{"compound": "trigonal ordered W0.5Mo0.5Se0.5Te1.5", "space_group": "P3m1", "system": "Se-site Bi (BiSe), 1 out of 4", "method": "DFT (PBEsol)", "remark": "doubtful: it includes the strain energy of another functional's geometry", "substitution energy E_sub [eV]": 2.20}
{"compound": "trigonal ordered In0.25Ga0.625Al0.125Se", "space_group": "P3m1", "system": "Ga-site Si (SiGa) (site 5 of 5), 1 out of 20", "method": "r²SCAN+D3(BJ)", "unit-cell edge length a [Å]": 3.816, "c-axis lattice parameter [Å]": 32.62, "average bond length at the dopant site (4 nearest neighbors) [Å]": 2.394, "ΔV/V (per-atom volumes) [%]": -0.255}